First-principles data

DLPNO-CCSD(T)/CBS//B3LYP-D4 plus ωB97M-V/SMD solvation gives Al–O bond cleavage in Al(OH)₂(H₂O)-OAl(OH)₂(H₂O) (a cluster model of Al₂O₃) by OH⁻ in aqueous solution (3 further explicit waters, etchant at 1 mol/L, hydrolysis) (remark: this method missed its lab check; includes the metal's uptake of water; the metal may hold too few waters; forms with a further bridge, which can be much lower, were left out) a free energy of the pre-reaction complex with respect to the isolated reactants at 25 °C of -60.5 kJ/mol, a ΔG(separated reactants → TS) at 25 °C for Al–O rupture of -28.3 kJ/mol and a free energy of the product complex with respect to the isolated reactants at 25 °C of -46.3 kJ/mol.

ωB97M-V/C-PCM//B3LYP-D4 gives the breaking of the silicon–silicon bond in SiH₂(OH)-Si(GeH₃)₃ (a molecular model of SiGe) by the HF₂⁻ ion in water (3 further explicit waters, etchant at 1 mol/L, associative path) (remark: this method missed its lab check) a free energy of the pre-reaction complex with respect to the isolated reactants at 25 °C of 23.7 kJ/mol, a relative Gibbs energy of TS1 (Si-F formation, 25 °C, separated reactants taken as zero) of 57.6 kJ/mol, a ΔG of the first intermediate (adduct) vs. separated reactants at 25 °C of 27.8 kJ/mol, a free energy of the second transition state (Si–Si bond breaking) with respect to the isolated reactants at 25 °C of 31.1 kJ/mol, a relative Gibbs energy ΔG of INT2 (bond cleaved, incoming group bound to the central atom, 25 °C, separated reactants as zero) of 17.0 kJ/mol and a ΔG‡ for H transfer via TS3 measured from the separated reactants at 25 °C of 29.8 kJ/mol.

PBE0-D3(BJ)/SMD//B3LYP-D4 gives the aqueous cleavage of the Ge-O bond of GeH2(GeH3)-OH (a cluster model of germanium) by HF with H3O⁺ (3 further explicit waters, etchant at 1 mol/L, its parts already together, associative path) (remark: this method missed its lab check) a free energy of the pre-reaction complex with respect to the isolated reactants at 25 °C of 12.8 kJ/mol, a relative Gibbs energy of the intermediate adduct (25 °C, separated reactants taken as zero) of 11.0 kJ/mol and a free energy of the product complex with respect to the isolated reactants at 25 °C of -0.6 kJ/mol.

LC-ωPBE-D3(BJ)/SMD//B3LYP-D4 gives NH₃-promoted aqueous Si–Cl hydrolysis in Si(SiH₃)₃–Cl (a model cluster for Si after halogen etching) (3 further explicit waters, etchant at 1 mol/L, associative path) (remark: this method missed its lab check) a free energy of the pre-reaction complex with respect to the isolated reactants at 25 °C of 25.4 kJ/mol, a relative Gibbs energy of the intermediate adduct (25 °C, separated reactants taken as zero) of 22.0 kJ/mol and a free energy of the product complex with respect to the isolated reactants at 25 °C of -40.0 kJ/mol.

ωB97M-V/C-PCM//B3LYP-D4 predicts that Si–N bond cleavage by aqueous OH⁻ in the silicon nitride cluster model Si(NH₂)₃-NHSiF₃ (3 further explicit waters, etchant at 1 mol/L, associative path) (remark: this method missed its lab check) has a free energy of the pre-reaction complex with respect to the isolated reactants at 25 °C of 23.3 kJ/mol, a G_rel of the Si–O bond-forming, H-transfer transition state TS1 (25 °C, zero at separated reactants) of 72.2 kJ/mol, a relative Gibbs energy of the intermediate adduct (25 °C, separated reactants taken as zero) of 28.7 kJ/mol, a Gibbs free energy of TS2 (Si–N bond cleavage) relative to the separated reactants at 25 °C of 52.6 kJ/mol and a free energy of the product complex with respect to the isolated reactants at 25 °C of -15.7 kJ/mol.

LC-ωPBE-D3(BJ)/SMD//B3LYP-D4 predicts that the aqueous oxidation of the Ge-Ge bond of GeH(GeH3)2-GeH3 (a cluster model of germanium) by HO2⁻ (3 further explicit waters, etchant at 1 mol/L, one-step oxidation) (remark: this method missed its lab check) has a free energy of the pre-reaction complex with respect to the isolated reactants at 25 °C of 13.8 kJ/mol, a Gibbs energy of the transition state relative to the separated reactants (2 Ge-O bonds form, Ge-Ge breaks and O-O breaks, 25 °C) of 150.8 kJ/mol and a free energy of the product complex with respect to the isolated reactants at 25 °C of -313.0 kJ/mol.

r2SCAN-D4/SMD//B3LYP-D4 gives HCl attack on a ZrF₃-OZr(OH)₃ cluster representing ZrO₂ with Zr–O bond rupture in aqueous medium (3 further explicit waters, etchant at 1 mol/L, its parts already together, a path on which the metal first binds the new group) (remark: this method missed its lab check; includes the metal's uptake of water; the metal may hold too few waters; forms with a further bridge, which can be much lower, were left out) a free energy of the pre-reaction complex with respect to the isolated reactants at 25 °C of -91.7 kJ/mol, a relative Gibbs energy of TS1 (Zr-Cl formation, 25 °C, separated reactants taken as zero) of -71.4 kJ/mol, a ΔG of the intermediate vs. separated reactants (bond intact, new ligand other than H2O on the metal, 25 °C) of -120.3 kJ/mol, a Gibbs free energy of TS2 (Zr–O bond cleavage) relative to the separated reactants at 25 °C of -66.7 kJ/mol and a free energy of the product complex with respect to the isolated reactants at 25 °C of -82.8 kJ/mol.

LC-ωPBE-D3(BJ)/SMD//B3LYP-D4 predicts that the aqueous-phase reaction of OH⁻ with Si(OH)₃-SiH₃ (Si cluster model) that breaks the Si-Si bond (3 further explicit waters, etchant at 1 mol/L, associative path) (remark: this method missed its lab check) has a free energy of the pre-reaction complex with respect to the isolated reactants at 25 °C of -8.9 kJ/mol, a G_rel of the Si–O bond-forming, H-transfer transition state TS1 (25 °C, zero at separated reactants) of 40.4 kJ/mol, a ΔG of the first intermediate (adduct) vs. separated reactants at 25 °C of 21.8 kJ/mol, a free energy of the second transition state (Si–Si bond breaking) with respect to the isolated reactants at 25 °C of 34.1 kJ/mol, a relative Gibbs energy ΔG of INT2 (bond cleaved, incoming group bound to the central atom, 25 °C, separated reactants as zero) of -2.5 kJ/mol and a ΔG‡ for H transfer via TS3 measured from the separated reactants at 25 °C of 1.9 kJ/mol.

DLPNO-CCSD(T)/CBS//B3LYP-D4 plus ωB97M-V/SMD solvation gives the aqueous reaction [B(OH)₃-OH]⁻ + HF (B-O bond cleavage) (3 further explicit waters, etchant at 1 mol/L, dissociative path) (remark: this method missed its lab check) a free energy of the pre-reaction complex with respect to the isolated reactants at 25 °C of 6.1 kJ/mol, a Gibbs energy of the first transition state relative to the separated reactants (B-O breaks, 25 °C) of 12.6 kJ/mol, a relative Gibbs free energy of the intermediate at 25 °C (bond broken and not replaced, separated reactants = 0) of -24.9 kJ/mol, a Gibbs energy at 25 °C of the second transition state, where the boron–fluorine bond forms, referenced to infinitely separated reactants of 2.1 kJ/mol and a free energy of the product complex with respect to the isolated reactants at 25 °C of -26.8 kJ/mol.

PBE0-D3(BJ)/SMD//B3LYP-D4 predicts that the breaking of the Si-O bond in Si(OH)₃-OB(OH)₃⁻ (a model cluster for borosilicate glass) by HF₂⁻ in aqueous solution (3 further explicit waters, etchant at 1 mol/L, associative path) (remark: this method missed its lab check; continuum solvation is poor at so high a charge) has a free energy of the pre-reaction complex with respect to the isolated reactants at 25 °C of 3.7 kJ/mol, a relative Gibbs energy of TS1 (Si-F formation, 25 °C, separated reactants taken as zero) of 60.3 kJ/mol, a relative Gibbs energy of the intermediate adduct (25 °C, separated reactants taken as zero) of 50.9 kJ/mol, a ΔG(separated reactants → TS2) for Si–O bond cleavage with 2 transfers of H at 25 °C of 58.4 kJ/mol and a free energy of the product complex with respect to the isolated reactants at 25 °C of 3.3 kJ/mol.

LC-ωPBE-D3(BJ)/SMD//B3LYP-D4 predicts that the GeH₂(GeH₃)-H + CH3CO3H reaction (Ge–H oxidation in water, Ge cluster model) (3 further explicit waters, etchant at 1 mol/L, one-step oxidation) (remark: this method missed its lab check) has a free energy of the pre-reaction complex with respect to the isolated reactants at 25 °C of 20.8 kJ/mol, a GTS − ΣG(isolated reactants) (25 °C, Ge-O and H-O formed, Ge-H and O-O cleaved, 2 H transferred) of 149.3 kJ/mol and a free energy of the product complex with respect to the isolated reactants at 25 °C of -342.2 kJ/mol.

LC-ωPBE-D3(BJ)/SMD//B3LYP-D4 gives Si–O bond cleavage in Si(OH)₃-OGe(OH)₃, a cluster model of oxidized SiGe, via acidic hydrolysis with H₃O⁺ in aqueous solution (3 further explicit waters, etchant at 1 mol/L, associative path) (remark: this method missed its lab check; probably too high, as the hydronium must stay beside the bond) a free energy of the pre-reaction complex with respect to the isolated reactants at 25 °C of 25.9 kJ/mol, a G_rel of the Si–O bond-forming, H-transfer transition state TS1 (25 °C, zero at separated reactants) of 82.3 kJ/mol, a ΔG of the first intermediate (adduct) vs. separated reactants at 25 °C of 82.2 kJ/mol, a second-intermediate free energy referenced to the free reactants (adduct, 25 °C) of 88.0 kJ/mol and a free energy of the product complex with respect to the isolated reactants at 25 °C of 43.0 kJ/mol.